Calculated properties

Ti2CrCN2 (Fmm2) was studied in r²SCAN, where its formation energy equals -1.29 eV per atom.
Within AM05, In2Al3As4Sb (Imm2) is found to have a calculated smallest direct gap of 0.440 eV.